{"formula": "clean Rh(111)", "case": "Al atom (in C2H6Al; bonded to 2 C, and to 3 Rh of the surface) of the adsorbed product of the step AlMe3 → AlMe2* + Me*, coverage = 1.01/nm2", "xc": "r2SCAN ΔSCF on r2SCAN+rVV10 geometries", "remark": "its lab check passed, but had no case like this; its calibration, in a metal, may not carry over; the product may have lower forms", "BE(Al 2p3/2) relative to the Fermi edge with single-line experimental calibration [eV]": 72.55}
{"formula": "wurtzite GaN alloyed with Ca and Sn at 4.17% and 4.17% of the cation sites, respectively", "case": "cell and ions relaxed to zero stress, single Ga44Ca2Sn2N48 SQS cell", "xc": "r2SCAN+rVV10", "remark": "this method missed its lab check", "optical dielectric constant normal to the c-axis": 5.53, "ε_zz^∞ (z ∥ c)": 5.69}
{"formula": "wurtzite cadmium(II) sulfide", "sg": "P6_3mc, No. 186", "case": "Pt_{i}", "xc": "r2SCAN+rVV10 with HSE06 band edges", "remark": "a lower state may be missing; spin-orbit coupling matters here, and is left out; less sure for a partly filled d or f shell", "(1+/2+) level relative to the valence band maximum [eV]": 0.51, "(1+/2+) level's depth below the conduction band minimum [eV]": 1.72, "(0/1+) level relative to the valence band maximum [eV]": 0.86, "(0/1+) level's depth below the conduction band minimum [eV]": 1.36}
{"formula": "Ru", "sg": "Fm-3m", "case": "in tension along [211], other stresses relaxed", "xc": "r²SCAN", "energy relative to the unstrained structure at 1% tensile strain [meV/atom]": 2.0, "energy relative to the unstrained structure at 2.5% tensile strain [meV/atom]": 12.5, "energy relative to the unstrained structure at 5% tensile strain [meV/atom]": 47.4}
{"formula": "silicon (Si)", "case": "S_{Si}-H_{i} complex, charge 0, spin 1/2, about C3v symmetry, nucleus: Si with 4 Si at 2.35 to 2.37 Å, 3.81 Å from the atom with the most spin, mean of 6 alike", "xc": "HSE06", "remark": "the cell is far too small for this state; the isotropic part lacks core polarization", "²⁹Si principal hyperfine coupling constant (smallest in magnitude) [MHz]": -21.1, "intermediate-magnitude principal value of the ²⁹Si hyperfine tensor [MHz]": -22.1, "²⁹Si principal hyperfine coupling constant of largest magnitude [MHz]": -24.6}
{"formula": "zirconium orthosilicate (ZrSiO4)", "sg": "I4_1/amd, No. 141", "case": "Cl_{i}", "xc": "DD-RSH-CAM", "remark": "a lower state may be missing; a charge may not be stable; the carriers may be the host's own; this method missed its lab check", "(3-/2-) level relative to the valence band maximum [eV]": 7.79, "(3-/2-) level's depth below the conduction band minimum [eV]": 0.21}
{"formula": "Ga-doped Σ9 (114)[1-10] symmetric tilt grain boundary in bcc Mo", "case": "Mo substitutional site, 1.5 Å off the boundary plane, 1 solute/0.84 nm²", "xc": "r²SCAN", "remark": "this method missed its lab check", "solute binding energy relative to a substitutional site in bulk Mo, negative if bound [eV]": -0.35}
{"formula": "non-crystalline In-Zn oxide of metal composition In:Zn = 5:1", "case": "O atom (bonded to 4 In at 2.08 to 2.59 Å), non-defective cell, melt-quench realization 5", "xc": "LAK on r2SCAN geometries", "remark": "such values missed their lab check; a learned potential made the glass", "¹⁷O quadrupolar coupling constant C_Q [MHz]": 1.75}
{"formula": "vapor-phase ligand metathesis of ReCl5 with SiH(CH3)3 giving ReHCl4 and SiCl(CH3)3", "xc": "ωB97M-V//ωB97X-D3(BJ)", "transmission coefficient κ (Eckart tunneling, highest TS, 100 °C)": 1, "transmission coefficient κ (Eckart tunneling, highest TS, 200 °C)": 1, "transmission coefficient κ (Eckart tunneling, highest TS, 300 °C)": 1, "transmission coefficient κ (Eckart tunneling, highest TS, 400 °C)": 1}
{"formula": "the reaction SiH3N(CH3)2* → N(CH3)2* + SiH3* on Si-terminated IrSi(011) (axes b < a < c) precovered with 7.6 Si per nm²", "case": "1.57 nm² cell", "xc": "harmonic transition-state theory on rev-vdW-DF2", "remark": "this method missed its lab check on clean surfaces' barriers; may be too fast, as any rise to the separated fragments isn't counted", "lg(k_fwd/s⁻¹) at 200 °C": 8.6, "lg(k_fwd/s⁻¹) at 300 °C": 9.3, "lg(k_fwd/s⁻¹) at 400 °C": 9.7, "log10 of the reactive uptake coefficient per gas-surface collision at T = 300 °C": -0.7}
{"formula": "β-gallia", "case": "Fe_{Ga}-Ge_{Ga} complex, charge 0, spin 2, on the Ga site with 4 O at a mean 1.84 Å and the Ga site with 6 O at a mean 2.00 Å, about C1 symmetry, nucleus: O with 3 Ga at 1.84 to 2.02 Å and 1 Fe at 2.19 Å, 2.19 Å from the atom with the most spin", "xc": "r2SCAN on HSE06 geometries", "remark": "in a test radical the isotropic part was over 25% off the all-electron value", "isotropic hyperfine parameter a for ¹⁷O [MHz]": -10.8, "anisotropic ¹⁷O hyperfine coupling constant b (A∥ = a + 2b) [MHz]": -2.07}
{"formula": "galena (lead sulphide)", "case": "Mo_{i}", "xc": "r2SCAN+rVV10", "shortest Mo–S separation, defect charge +4 [Å]": 2.34, "shortest Mo–S separation, defect charge +3 [Å]": 2.39, "shortest Mo–S separation, defect charge +2 [Å]": 2.42, "shortest Mo–S separation, defect charge +1 [Å]": 2.48}
{"formula": "the reactant complex of the gas-phase protolysis Ta(NH2)Br4 + NH3 → Ta(NH2)2Br3 + HBr", "case": "singlet", "xc": "PBE0-D3(BJ)//ωB97X-D3(BJ)", "remark": "not checked against measurements", "ΔH_298 with respect to the isolated reactants [kJ/mol]": -95.8}
{"formula": "hydroxylated monoclinic ZrO2(001) surface (7.5 bridging OH/nm²)", "case": "C atom (in C9H24N3Zr; bonded to 3 H and C; one of 3 alike) of the adsorbed product of the step O-H* + Zr(NEtMe)4 → O-Zr(NEtMe)3* + HNEtMe, coverage = 0.93/nm2", "xc": "HSE06 ΔSCF on r2SCAN+rVV10 geometries", "remark": "not checked against measurements; the product may have lower forms", "C 1s binding energy shift vs. C bonded to 3 H and C in gas-phase TEMAZ [eV]": -0.44}
{"formula": "tetragonal (P42/nmc) phase of ZrO2 doped with Be on 3.12% of cation sites, with 1.56% of the O sites vacant for charge compensation", "case": "-2% biaxial strain relative to the polar phase's (111) plane, lowest-energy orientation for this phase, one Zr31BeO63 SQS cell", "xc": "HSE06 on r2SCAN+rVV10 geometries", "remark": "not checked against measurements", "highest occupied electronic level measured from that of the polar Pca2_1 film, with energies lined up at the anions [eV]": -0.10, "conduction-band-minimum shift from the polar Pca21 film's value, anion-aligned [eV]": 0.50}
{"formula": "Au_2/1T-PtSe2 (monolayer)", "case": "minimum-energy configuration found, non-reacted with the surface", "xc": "rev-vdW-DF2", "remark": "the same calculation in r2SCAN+rVV10 missed its lab check", "average adatom–adatom binding energy per atom of the cluster, isolated-adatom reference (positive = attractive) [eV]": 0.40, "adatom detachment energy (one atom, final state an isolated adatom) [eV]": 0.80, "energy per atom relative to the bulk metal [eV]": 1.50, "E_bind per atom, free-atom reference (positive = stable) [eV]": 1.87}
{"formula": "hydroxylated α-Al2O3(0001) with a bridging OH density of 15.3 nm⁻²", "case": "band of the bend of OH bonded to two Al (the 3rd highest in wavenumber of 4 such; 4 modes per cell) at the reacting site after the step O-H* + MoCl5 → O-MoCl4* + HCl, 1.4 nm² supercell", "xc": "r2SCAN+rVV10", "remark": "not checked against measurements; the product may have lower forms", "surface-normal component of the infrared intensity per cell [km/mol]": 81}
{"formula": "Mo3Al intermetallic", "sg": "Pm-3n, No. 223", "case": "unsupported (100) film with a thickness of 1.42 nm, made, 11-layer slab, Al/Mo-terminated on both sides, transport along the lower-conductivity in-plane <100> direction at 300 K", "xc": "r²SCAN", "remark": "not checked against measurements", "ballistic conductance normalised to width [G₀/nm]": 9.42, "ballistic conductance normalised to cross-sectional area [×10¹⁵ S/m²]": 0.513, "per-area ballistic conductance ratio (G/A)/(G/A)_bulk": 0.891, "relative conductivity σ/σ_bulk (constant-τ approximation, same τ for both)": 0.726}
{"formula": "gaseous Ga(dmae)", "case": "name: (2-dimethylaminoethoxo)gallium", "xc": "binary-encounter-Bethe (BEB) theory on G0W0 levels//ωB97X-D3(BJ)", "remark": "this method missed its lab check", "peak total electron-impact ionisation cross-section [Å²]": 18.9}
{"formula": "gallium(III) nitride (GaN)", "case": "Fe_{Ga}-Sn_{Ga} complex, charge +1, spin 5/2, about Cs symmetry, nucleus: Ga with 4 N at 1.92 to 1.97 Å, 3.23 Å from the atom with the most spin, mean of 2 alike", "xc": "HSE06", "Voronoi spin population of the atom [electrons]": 0.010, "s-orbital spin population in the atom's PAW sphere [electrons]": 0.002, "p-orbital spin population in the atom's PAW sphere [electrons]": 0.005, "d contribution to the site's PAW-sphere spin magnetisation [electrons]": 0.003}
{"formula": "the gas-phase abstraction Rh(MeCp)(chd) + OH → Rh(cyclo[CH2CHCHCHCHCH])(MeCp) + H2O", "case": "chd: 1,3-cyclohexadiene", "xc": "PW6B95-D3(BJ)//ωB97X-D3(BJ)", "remark": "the same calculation in ωB97M-V missed its lab check on transition metals' reaction enthalpies", "ΔH_rxn at 298 K [kJ/mol]": -153.0}
{"formula": "the reaction Ti(N(CH3)2)2Cl2* → Ti(N(CH3)2)2Cl* + Cl* on Al-terminated Al3Ti(110) precovered with 17.1 H per nm²", "case": "1.4 nm² cell", "xc": "harmonic transition-state theory on RPBE//rev-vdW-DF2", "remark": "the layer rearranges into a higher form than its reference, and a lower one may exist; the barrier may be far too high, as the path may not begin at the reactant's lowest pose; the search may have missed a lower arrangement of the layer; may be too fast, as any rise to the separated fragments isn't counted; the reactant is unbound in this method, so this means little", "lg(k_fwd/s⁻¹) at 200 °C": 13.0, "lg(k_fwd/s⁻¹) at 300 °C": 13.1, "lg(k_fwd/s⁻¹) at 400 °C": 13.1}
{"formula": "purple gold (AuAl2)", "sg": "Fm-3m, No. 225", "case": "nickel diffusion by exchange with a vacancy, replacing aluminum, with an aluminum-site vacancy as its partner", "xc": "PBEsol on r2SCAN geometries", "remark": "not checked against measurements", "solute–vacancy binding energy (positive = attractive) [eV]": 0.30}
{"formula": "defective CaTiO3 in the perovskite structure with 1 Ca vacancy and 1 Ti-site W per 8 f.u.", "case": "most stable configuration found, fully relaxed, P1 symmetry, pseudocubic a ≤ b ≤ c, clamped single-domain values at 0 K", "xc": "r2SCAN+rVV10 with PBEsol's Born charges and ε∞", "remark": "this method missed its lab check; the perovskite cell's tilts and polarity may come from its cation order; the cell is polar, so this may be a frozen ferroelectric's response; r2SCAN+rVV10 overestimates undoped CaTiO3's permittivity", "b-axis relative permittivity between −1 and +1 MV/cm": 153, "polarization change ΔP along b under a field of 1 MV/cm applied in the stiffer sense [μC cm⁻²]": 8.89, "stored energy density U under an electric field of 1 MV/cm in the less polarizable sense along b [J/cm³]": 3.96, "induced polarization ΔP at E = 1 MV/cm in the more polarizable sense of b [μC cm⁻²]": 18.02, "stored energy density at 1 MV/cm along the b axis for the softer field polarity [J/cm³]": 8.72}
{"formula": "magnesia (MgO)", "case": "N_{O}-N_{O} complex, charge +3, spin 1/2, about C2v symmetry, nucleus: Mg with 5 O at 1.97 to 2.13 Å and 1 N at 2.17 Å, 2.17 Å from the atom with the most spin, mean of 2 alike", "xc": "HSE06", "remark": "the isotropic part lacks core polarization", "²⁵Mg HFC principal component A_ii (smallest in magnitude) [MHz]": -4.62, "intermediate-magnitude principal value of the ²⁵Mg hyperfine tensor [MHz]": -4.63, "principal value of A(²⁵Mg) with the greatest magnitude [MHz]": -7.84}
{"formula": "amorphous indium gallium zinc oxide with an atomic ratio of In:Ga:Zn = 5:1:6", "case": "O atom (bonded to 2 In and 1 Zn; to 3 In and 1 Zn without the defect; 2.69 Å from the defect) at an O vacancy holding one H (charge +1; as H on metal; the missing O was bonded to 2 In and 1 Ga; nearest metals Ga at 1.8 Å, In at 2.5 Å, In at 2.5 Å, Zn at 3.2 Å and In at 3.6 Å)", "xc": "HSE06 on r2SCAN geometries", "remark": "such values missed their lab check; a learned potential made the glass", "¹⁷O quadrupolar coupling constant C_Q [MHz]": 5.23}
{"formula": "an extra In atom in amorphous Ta40W35Si25", "case": "relaxed from the largest voids, mean over sites", "xc": "RPBE on r2SCAN geometries", "remark": "not checked against measurements; a learned potential made the glass; an estimate, as the glass settled further at some sites", "solution energy referenced to bulk In [eV]": 2.28}
{"formula": "tungsten carbide (WC)", "sg": "P-6m2, No. 187", "case": "WC prototype, relaxed (0001)[1-100] shear at fixed hydrostatic pressure P = 4 GPa, stress and strain referenced to the unsheared crystal at P", "xc": "PBEsol", "remark": "not checked against measurements", "theoretical shear strength at the first true-stress peak [GPa]": 38.3, "engineering shear strain at peak shear stress [%]": 15.8}
{"formula": "a bilayer of SnSSe (S-Sn-Se from the bottom) on ZrSe2 sliding from AbC AbC to AbC BcA stacking", "case": "sites lettered from the bottom, anions in capitals, strained to a common lattice", "xc": "LDA", "remark": "not checked against measurements", "cell parameter a [Å]": 3.702}
{"formula": "amorphous SiO2 surface carrying 4.1 × 10¹⁴ OH/cm²", "case": "band of the Si-O stretch of OH bonded to Si (the higher in wavenumber of 2 such; one mode per cell) at the reacting site after the step O-H* + O-Hf(OH)3* → (O)2Hf(OH)2* + H2O (earlier: HfCl4 binds at O-H and loses Cl as HCl, then H2O replaces the grafted group's Cl with OH, releasing HCl (three times)), 1.5 nm² supercell", "xc": "PBEsol", "remark": "not checked against measurements; one small patch, and a learned potential made the glass; the product may have lower forms", "surface-normal component of the infrared intensity per cell [km/mol]": 41}
{"formula": "reaction SiHCl3* → SiCl3* + H* on Ru/Si-terminated CsCl-type RuSi(110) precovered with 7.2 Cl per nm²", "case": "0.97 nm² surface supercell", "xc": "harmonic transition-state theory on rev-vdW-DF2", "remark": "this method missed its lab check on clean surfaces' barriers; the layer rearranges into a higher form than its reference, and a lower one may exist; a lower path may have been missed; DFT didn't follow the whole path; may be too fast, as any rise to the separated fragments isn't counted", "lg(k_fwd/s⁻¹) at 200 °C": 1.9, "lg(k_fwd/s⁻¹) at 300 °C": 3.6, "lg(k_fwd/s⁻¹) at 400 °C": 4.8, "decadic logarithm of the reactive sticking coefficient at 300 °C in the absence of blocking by the layer": -9.4}
{"formula": "c-indium sesquioxide", "case": "Zn_{In}-V_{In} complex, 6-fold O-coordinated In site (mean distance 2.18 Å) and 6-fold O-coordinated In site (mean distance 2.19 Å), total magnetic moment 4 μB for q = +2 and 3 μB for q = +1", "xc": "HSE06 + one-dimensional multiphonon theory", "remark": "the same atoms are lower as another defect; the spin is unsure; from an extrapolated curve; other routes probably dominate; such values missed their lab check badly, and real capture can be far faster", "direct NMP electron capture cross section, 300 K, charge state +2 [cm²]": 2.1e-17, "direct NMP electron capture cross section, 150 K, charge state +2 [cm²]": 2.8e-18, "direct NMP electron capture cross section, 450 K, charge state +2 [cm²]": 9.2e-17, "electron capture coefficient C_n at 300 K by direct multiphonon capture, initial charge state +2 [cm³/s]": 5.3e-10, "local Arrhenius activation energy of the electron-capture cross-section σ_n at about 300 K, trap charge +2 before capture [eV]": 0.09}